r²SCAN predicts that HfPt12In3 in P4/mmm has a mean Bader basin volume (Hf) of 11.2 Å³, a mean Bader basin volume (Pt) of 17.4 Å³ and a mean Bader basin volume (In) of 12.8 Å³.

r²SCAN predicts that PdMg5 in P4/mmm, tetragonal has a mean Bader basin volume (Mg) of 17.0 Å³ and a mean Bader basin volume (Pd) of 35.8 Å³.

r2SCAN+U gives MoGaCa2O6 in P2_1/c, monoclinic a mean Bader basin volume (Ca) of 11.3 Å³, a mean Bader basin volume (Ga) of 6.8 Å³, a mean Bader basin volume (Mo) of 9.2 Å³ and a mean Bader basin volume (O) of 12.5 Å³.

r²SCAN gives CrB-type AlHf in Cmcm, orthorhombic a mean Bader basin volume (Hf) of 17.7 Å³ and a mean Bader basin volume (Al) of 19.8 Å³.

r²SCAN predicts that LiLaOTe in P4/nmm has a mean Bader basin volume (Li) of 3.8 Å³, a mean Bader basin volume (La) of 20.5 Å³, a mean Bader basin volume (O) of 13.9 Å³ and a mean Bader basin volume (Te) of 48.5 Å³.

r2SCAN+rVV10 predicts that IrPbRbBr6 in P-31c, trigonal has a mean Bader basin volume (Rb) of 29.1 Å³, a mean Bader basin volume (Pb) of 26.6 Å³, a mean Bader basin volume (Ir) of 16.5 Å³ and a mean Bader basin volume (Br) of 39.0 Å³.

r²SCAN gives Sn2Cu4Hf3 in P-62m, hexagonal a mean Bader basin volume (Hf) of 15.7 Å³, a mean Bader basin volume (Cu) of 14.9 Å³ and a mean Bader basin volume (Sn) of 24.3 Å³.

r²SCAN gives Ga2Ag3Ca in P6/mmm, hexagonal a mean Bader basin volume (Ca) of 15.3 Å³, a mean Bader basin volume (Ag) of 22.3 Å³ and a mean Bader basin volume (Ga) of 18.4 Å³.

r²SCAN predicts that Ta4Cu3AgO12 in Im-3, cubic has a mean Bader basin volume (Ag) of 15.4 Å³, a mean Bader basin volume (Cu) of 11.1 Å³, a mean Bader basin volume (Ta) of 9.1 Å³ and a mean Bader basin volume (O) of 11.4 Å³.

r²SCAN gives TiAlCa2Si2O9F in P1, triclinic a mean Bader basin volume (Ca) of 11.8 Å³, a mean Bader basin volume (Al) of 3.1 Å³, a mean Bader basin volume (Ti) of 6.8 Å³, a mean Bader basin volume (Si) of 2.8 Å³, a mean Bader basin volume (O) of 14.3 Å³ and a mean Bader basin volume (F) of 11.5 Å³.

r²SCAN predicts that GaInMgO4 in R3m, rhombohedral has a mean Bader basin volume (Mg) of 4.9 Å³, a mean Bader basin volume (In) of 11.8 Å³, a mean Bader basin volume (Ga) of 8.0 Å³ and a mean Bader basin volume (O) of 14.1 Å³.

r²SCAN predicts that Y2Pd6P in Fm-3m has a mean Bader basin volume (Y) of 14.5 Å³, a mean Bader basin volume (Pd) of 19.3 Å³ and a mean Bader basin volume (P) of 12.6 Å³.